Computed values

Within vdW-DF-cx, the (0 1 0) face of scandium(III) sulfide (Sc₂S₃) in C2/m (10.9 Å slab) (remark: doubtful: it includes the strain energy of another functional's geometry) is found to have a surface energy σ of 0.75 J m⁻².

Within GGA-PBE, the (1 1 0) face of rock-salt lithium hydride (7.0 Å slab) is found to have a surface energy σ of 0.73 J m⁻².